Br2ClNa3 (space group Immm); HSE06; computed minimum direct band gap 5.66 eV; computed band gap with SOC 5.54 eV; computed lowest direct energy gap with spin–orbit effects 5.54 eV
BaFe4O11Ti2 (space group C2/c); HSE06; computed minimum direct band gap 3.04 eV
F6MgV (space group C2); HSE06; computed minimum direct band gap 3.23 eV
Rb2Co(SeO4)2·6H2O Tutton's salt; r2SCAN+U; computed minimum direct band gap 3.76 eV
CsLuMnSe3 (space group Cmcm); HSE06; computed minimum direct band gap 3.10 eV
Co5Li4O12Sn (space group C2/m); HSE06; computed minimum direct band gap 2.81 eV; computed band gap with SOC 2.77 eV
C9H6FNO3S (space group P-1); r2SCAN+rVV10; computed minimum direct band gap 3.27 eV
GdLa3N4 (space group P1); HSE06; computed minimum direct band gap 1.61 eV
HgSnI2 (space group R3m); HSE06; computed minimum direct band gap 1.92 eV; computed band gap with SOC 1.75 eV; computed lowest direct energy gap with spin–orbit effects 1.75 eV
GeLi2O10SiV2 (space group Pm); HSE06; computed minimum direct band gap 3.98 eV; computed band gap with SOC 3.68 eV
AgNpS3Tl (space group Cmcm); HSE06; computed minimum direct band gap 1.97 eV
Rb3PbCr2Br9 (space group Cm); HSE06; computed minimum direct band gap 1.91 eV; computed band gap with SOC 1.76 eV